compound & space group & functional & remark & result \\
\hline
LaSF & P4/nmm & r²SCAN+SOC & - & undoped a-axis Seebeck coefficient at 900 K -657 μV/K; Seebeck coefficient S$_{c}$ of the undoped material at 900 K -222 μV/K \\
Ba$_{6}$TeSe$_{2}$S$_{3}$ & C2/m & r²SCAN+SOC & - & intrinsic Seebeck coefficient along the direction of highest electrical conductivity at 900 K -239 μV/K; intrinsic Seebeck coefficient along the second most conductive axis at 900 K -642 μV/K; thermopower S at 900 K (undoped, direction of third-highest electrical conductivity) -1089 μV/K \\
Cu$_{2}$CdGeS$_{4}$ & I$\bar{4}$2m & HSE06+SOC & - & Seebeck coefficient S of the undoped material at 900 K -520 μV/K \\
Ba-Hg-Sn compound BaHgSn & P6$_{3}$/mmc & r²SCAN+SOC & The undoped crystal's own electrons and holes change the coefficient by 10 μV/K or more up to 10²⁰ per cm³ at 300 K, up to 10²⁰ at 600 K and up to 10²⁰ at 900 K, and the second set's often at heavier doping and lower temperature too. Those values, of which some even have their sign reversed, hang on the overlap, and on giving electrons and holes the same relaxation time. r2SCAN can close a real gap. HSE06 gives these bands no gap & undoped a-axis Seebeck coefficient at 300 K 2 μV/K; undoped a-axis Seebeck coefficient at 600 K -17 μV/K; undoped a-axis Seebeck coefficient at 900 K -32 μV/K; Seebeck coefficient S$_{c}$ of the undoped material at 300 K -19 μV/K; Seebeck coefficient S$_{c}$ of the undoped material at 600 K -52 μV/K; Seebeck coefficient S$_{c}$ of the undoped material at 900 K -82 μV/K \\